DFT results

Task: estimate the DFT (r2SCAN) result for an isolated V impurity in L12 Mn₃Ir [Pm3̄m] (remark: it replaces Mn; with a chemical potential of -0.23 eV for the replaced atom).
Answer: impurity solution energy relative to its pure element -0.22 eV

Q: What does DFT (r2SCAN) give for a dilute Cu solute in Al [Fm-3m] (remark: it replaces Al)?
A: The impurity solution energy relative to its pure element is -0.11 eV, the solution energy referenced to the solute chemical potential at saturation is 0.52 eV, the volume change of the host lattice is -5.4 Å³ per solute atom and the binding energy E_b of the most strongly bound adjacent solute–vacancy pair is 0.02 eV.

Q: What does DFT (r2SCAN) give for an isolated Mg impurity in tetragonal pentamolybdenum trisilicide [I4/mcm] (remark: it replaces Mo; with a chemical potential of -0.31 eV for the replaced atom)?
A: The impurity solution energy relative to its pure element is 0.63 eV.

Task: estimate the r²SCAN+rVV10 result for an isolated Ni impurity in graphite (carbon) [P6₃/mmc] (remark: it replaces C).
Answer: impurity solution energy relative to its pure element 5.45 eV, solution energy referenced to the solute chemical potential at saturation 5.45 eV and volume change of the host lattice 2.7 Å³ per solute atom

Task: estimate the DFT (r2SCAN) result for a dilute N solute on B's site in Nb3B2 [P4/mbm] (remark: with a chemical potential of -1.78 eV for the replaced atom).
Answer: impurity solution energy relative to its pure element -0.79 eV

Q: What does DFT (r2SCAN) give for a dilute Ga solute in B20 CoSi [P213] (remark: it replaces Si; with a chemical potential of -0.96 eV for the replaced atom)?
A: The impurity solution energy relative to its pure element is -0.15 eV.

Q: What does DFT (r2SCAN) give for an isolated Ga impurity in Y₅Si₄ [Pnma] (remark: it replaces Si; with a chemical potential of -1.37 eV for the replaced atom)?
A: The impurity solution energy relative to its pure element is -1.12 eV.

Q: What does DFT (r2SCAN) give for a dilute Hf solute in B2 NiAl [Pm-3m] (remark: it replaces Al; with a chemical potential of -1.14 eV for the replaced atom)?
A: The impurity solution energy relative to its pure element is -0.33 eV.

Task: estimate the DFT (r2SCAN) result for a dilute Te solute in Co2Al5 [P63/mmc] (remark: it replaces Al; with a chemical potential of -0.24 eV for the replaced atom).
Answer: impurity solution energy relative to its pure element 2.23 eV

Q: What does r²SCAN+rVV10 give for an isolated S impurity in cubic CaAuBi (remark: it replaces Au; with a chemical potential of -0.51 eV for the replaced atom)?
A: The impurity solution energy relative to its pure element is -0.77 eV.

Q: What does DFT (r2SCAN) give for an isolated P impurity in Ti₅Ge₃ [P6₃/mcm] (remark: it replaces Ge; with a chemical potential of -1.94 eV for the replaced atom)?
A: The impurity solution energy relative to its pure element is -3.14 eV.

Q: What does DFT (r2SCAN) give for an isolated W impurity in C49-titanium disilicide (remark: it replaces Ti; with a chemical potential of -1.64 eV for the replaced atom)?
A: The impurity solution energy relative to its pure element is 0.28 eV.

Task: estimate the DFT (r2SCAN) result for a dilute Si solute in Mn2Al3 [P4132] (remark: it replaces Mn; with a chemical potential of -0.49 eV for the replaced atom).
Answer: impurity solution energy relative to its pure element 0.23 eV

Task: estimate the DFT (r2SCAN) result for an isolated Mn impurity in Ta₂Ni₂₁B₆ [Fm3̄m] (remark: it replaces Ni; with a chemical potential of -0.09 eV for the replaced atom).
Answer: impurity solution energy relative to its pure element -0.88 eV

Task: estimate the DFT (r2SCAN) result for an isolated Rh impurity in L10 NiPt (remark: it replaces Pt; with a chemical potential of -0.22 eV for the replaced atom).
Answer: impurity solution energy relative to its pure element 0.06 eV

Q: What does DFT (r2SCAN) give for an isolated Si impurity in WRu₇ [P6̄m2] (remark: it replaces Ru; with a chemical potential of -0.01 eV for the replaced atom)?
A: The impurity solution energy relative to its pure element is -0.54 eV.